According to DFT-PBE, a (10-11)-oriented surface of OsB [P63/mmc, no. 194] has a surface energy σ of 2.1 J m⁻².
According to DFT-r2SCAN, Al2O3: α-Al2O3 with 1 Hf and 1 Mg added, and 3 Al removed, in charge state −1, structure e86e13 has an energy referenced to the starting point of 0.29 eV.
According to DFT-r2SCAN, ZrRuSb [F-43m, no. 216] has a density of 8.29 g/cm³, an energy relative to competing phases of 60 meV atom⁻¹, an atomization energy per atom of 5.51 eV/atom and a density of states at the Fermi energy of 1.32 per eV per atom.
At the DFT-HSE06 level, layered Cs3Sb2I9 shows a theoretical band gap Eg of 1.8 eV. When it is measured, the band gap is 2.05 eV (layered perovskite).